| Compound | Case | Method | Remark | Energetically favored charge state with the Fermi level at the top of the valence band of amorphous In₂O₃ [e] | Stable charge state at the CBM of amorphous In₂O₃ [e] |
|---|---|---|---|---|---|
| Al_In near the a-HfO₂/a-In₂O₃ interface | at a depth of 3.0 Å in amorphous In₂O₃ from interface 1 | r²SCAN | one site in one model; shallow levels aren't counted | 2 | 0.00 |